First-principles data

Compound; Space group; System; Theory; E_form [eV atom⁻¹]; measured
LaMg3; Fm-3m; spin-paired calculation; r2SCAN+rVV10; -0.15; LaMg3 (Fm-3m): formation enthalpy -12.9 kcal/mol (298 K)